First-principles data

r²SCAN+rVV10 predicts that ScTa2S6 (C2/m) has a states at Fermi level with spin-orbit coupling of 0.36 per eV per atom and a cohesive energy with spin-orbit coupling of 5.66 eV/atom.
HSE06 gives Cl at the O position in orthorhombic yttrium scandate (YScO$_3$) (Ibca) (Wyckoff position 16f (0.12, 0.11, 0.16)) an emission width at 300 K (hole capture at charge 0) of 0.66 eV.
r²SCAN gives the (120) face of orthorhombic SnGa$_2$O$_4$ (Ama2) (terminated by a half layer of O over O and Ga) an outer atoms move out from slab middle (O) of -0.06 Å.
DD-RSH-CAM gives a Te monovacancy in monoclinic Sc$_2$NdNa$_3$Te$_6$ (C2/m) (8j site at (0.25, 0.18, 0.27)) (remark: further charges may be stable; 4f levels left out) a transition level above valence band (+2/+1) of 1.70 eV, a transition level below conduction band (+2/+1) of 0.12 eV, a transition level above valence band (+1/0) of 1.79 eV and a transition level below conduction band (+1/0) of 0.03 eV.
r²SCAN predicts that the (10-10) face of hexagonal Zr$_4$InN$_3$ (P6$_3$/mmc) (terminated by In (out of InZr$_2$N$_2$) over 2 Zr (out of Zr$_4$N$_2$), 2 N (out of InZr$_2$N$_2$), InZr$_2$ (out of InZr$_2$N$_2$), Zr$_2$N$_2$ (out of Zr$_4$N$_2$), Zr$_2$N$_2$ (out of InZr$_2$N$_2$) and InZr$_2$N$_2$) has a tensile surface stress averaged over directions of 3.5 N/m.
r²SCAN gives a self-localized hole in tetragonal ZnBa$_2$N$_2$ (I4/mmm) (remark: no self-trapped carrier was found) a trapping energy of 0.00 eV.
r²SCAN+rVV10 gives hexagonal aluminum monosulfide (AlS) (P6$_3$/mmc) a layer thickness between outermost nuclei of 4.69 Å, a layer strain when freed of 0.0 %, a layer spacing in the crystal of 7.95 Å and a shortest contact between layers of 3.86 Å.
r²SCAN+rVV10 with HSE06 band edges predicts that Ta at the Ti position in monoclinic TiBa$_2$S$_4$ (P2$_1$/m) (Δμ at the growth limit of lowest defect ΔH$_f$) (remark: further charges may be stable) has a formation energy with Fermi level at valence band top (charge +1) of -1.46 eV and a formation energy with Fermi level at valence band top (charge 0) of 1.23 eV.
r²SCAN with HSE06 band edges predicts that Ni at the Zn position in orthorhombic ordered Cd$_{0.25}$Zn$_{0.75}$O (Pmn2$_1$) (Wyckoff position 2a (0, 0.82, 0.5)) (remark: further charges may be stable) has an emission width at 300 K (hole capture at charge 0) of 0.47 eV.
HSE06 predicts that the (201) face of monoclinic calcium gluconate (C$_{12}$H$_{22}$CaO$_{14}$) (C2) (terminated by H (out of HO) over O, HO (out of H$_3$O), H$_2$C$_2$, 2 H (out of H$_3$O), HC$_2$, O (out of HO) and O, from the bulk band edges) has an ionization potential of 8.46 eV.
r²SCAN gives the (001) face of tetragonal Zr$_3$P (P4$_2$/n) (terminated by P (out of ZrP) over Zr (out of ZrP), Zr, Zr, Zr, Zr and ZrP) an outer atoms move out from slab middle (P) of -0.17 Å.
HSE06 predicts that the (001) surface of Ga(SO4)F (P-1) (ending in half a plane of Ga over O, from the bulk band edges) has an ionization potential of 10.55 eV.